Computed values

Q: What does r2SCAN meta-GGA give for a two-dimensional (2D) nanosheet of indium monoselenide?
A: The theoretical band gap is 1.95 eV.

Q: What does DFT (PBE) give for ordered Zn0.5Cd0.5SnO2 (Amm2)?
A: The density is 6.235 g/cm³, the mean distance to the nearest neighbour is 2.130 Å, the lattice constant a is 3.249 Å, the lattice constant b is 9.150 Å, the lattice constant c is 8.586 Å and the mean distance from the Zn site to its 4 nearest neighbours is 2.110 Å.

Q: What does DFT (PBEsol) give for ordered Zr0.5Ti0.5O2 (P-4m2)?
A: The volume is 10.4 Å³ per atom.

Q: What does PBEsol+D3(BJ) give for AlSbP2Br2 (P2/m)?
A: The density of states within about 0.2 eV of the Fermi level is 0.237 states/eV per atom.

Q: What does SevenNet-0 (machine-learned potential) give for SrFeCO2 (P4/mmm)?
A: The volume is 11.8 Å³ per atom.

Q: What does DFT-LDA give for a two-dimensional (2D) nanosheet of SnTiS2Se2?
A: The density of states within about 0.2 eV of the Fermi level is 0.239 states/eV per atom.

Q: What does PET-OMAD-S (machine-learned potential) give for HfZr2CN2 (C2) (C2 configuration, 50% heteroatomic pairs)?
A: The volume is 12.0 Å³ per atom.

Q: What does DFT (PBEsol) give for ordered CoGe0.25Si0.75 (R3)?
A: The volume is 10.9 Å³ per atom.

Q: What does GFN1-xTB (tight binding) give for a sheet of WMo2S4TeSe (+3% biaxial strain in its plane)?
A: The energy relative to the unstrained cell is 16.84 meV/atom and the mean in-plane stress, positive in tension is 2.750 N/m.

Q: What does DFT (PBEsol) give for L11 NiCu (R-3m) (at 1.5 GPa) (remark: without LO-TO splitting)?
A: The highest zone-center phonon is 302 cm⁻¹.

Q: What does rVV10 give for VFeP2S6 (C2) (ε_biax = -1% in the (001) plane)?
A: The lattice constant a is 5.789 Å, the lattice constant b is 10.36 Å, the lattice constant c is 6.673 Å, the density is 3.122 g/cm³, the mean distance to the nearest neighbour is 2.134 Å and the shortest distance from S to its first shell of neighbours is 2.042 Å.

Task: estimate the vdW-DF-C09 result for Pb2CuIn (P4/mmm).
Answer: volume 24.3 Å³ per atom